Simulation summary

- Nb2PtNi (space group P4/mmm, #123), neutral vacancy on the Pt sublattice (V(Pt)), supercell size: 32 atoms: DFT (PBEsol) DOS near EF (about ±0.4 eV) 0.804 states/eV per atom
- In4Ga2PAs5 (space group Pmm2, #25): HSE06 hybrid DFT calculated width of the largest electronic gap close to EF 0.709 eV, calculated E_LUMO − E_HOMO 0.709 eV
- Mn2TiCrTe6 (space group R3, #146): PBEsol+DMFT maximum long-time d-shell magnetic moment in the paramagnetic phase 3.883 μB, largest instantaneous d-shell moment m_inst 3.986 μB
- IrGe4 (space group P3121, #152), substitutional Mg on the Ir site (Mg(Ir)), 1 out of 6: DFT (PBEsol) substitutional energy 2.63 eV
- TaW3Se7Te (space group P3m1, #156), neutral vacancy on the Se sublattice (V(Se)) (site 6 of 7), supercell size: 48 atoms: rev-vdW-DF2 DOS near EF (about ±0.4 eV) 0.288 states/eV per atom
- MgTa2N4 (space group Cmcm), neutral N vacancy (next to 4 Ta), 42-atom cell: r2SCAN meta-GGA (remark: doubtful) total magnetization of the cell 0.333 μB, largest local spin magnetic moment μ_spin 0.018 μB
- SrFe2In3 (space group Cmcm, #63): DFT (PBEsol) (remark: not the ground state) DOS near EF (about ±0.4 eV) 0.885 states/eV per atom, spin polarization near the Fermi level -45.91 %, largest local spin magnetic moment μ_spin 2.195 μB
- TaNbGe (space group Pnma, #62), substitutional Si on the Ge site (Si(Ge)), 1 out of 8: HISS DOS near EF (about ±0.4 eV) 0.269 states/eV per atom
- YRuGa3 (space group Pm-3m, #221), substitutional Al on the Ga site (Al(Ga)) (14-fold site), 1 out of 18: r2SCAN meta-GGA cell parameter a 6.388 Å, average bond length at the dopant site (14 nearest neighbors) 3.209 Å, volume change per atom -0.057 %
- WMo (space group P4/nmm, #129), neutral interstitial H atom (H(i)), W-rich environment, 32 atoms per supercell: DFT-LDA (remark: doubtful: it includes the strain energy of another functional's geometry) formation energy E_f 0.18 eV
- Hf3Zr3CN5 (space group Pmm2, #25), substitutional As on the N site (As(N)) (site 3 of 5), 1 out of 10: DFT (PBEsol) substitutional energy 4.63 eV
- Y6RhIn2 (space group P-62m, #189), neutral In on the Y site (In(Y)) (14-fold site), 27-site supercell, all Δμ = 0 relative to the elemental phases: r2SCAN meta-GGA formation energy E_f -0.61 eV
- Sn7Ge2Si7 (space group P2, #3), substitutional Ga on the Sn site (Ga(Sn)) (site 4 of 5), 1 out of 14: DFT-LDA DOS near EF (about ±0.4 eV) 0.162 states/eV per atom
- InTe (space group R-3m), sheet, 3 layers: SevenNet-l3i5+D3(BJ) (machine-learned potential) cleaving energy 0.27 J/m²
- cubic perovskite SrSiO3, neutral Sr on the Si site (Sr(Si)), supercell size: 40 atoms: r2SCAN+rVV10 largest local spin magnetic moment μ_spin 0.109 μB
- Nb3AlC2N2 (space group P3m1, #156), neutral vacancy on the Nb sublattice (V(Nb)) (next to 4 C), 32-site supercell, all Δμ = 0 relative to the elemental phases: vdW-DF-cx (remark: doubtful: it includes the strain energy of another functional's geometry) formation energy E_f 3.88 eV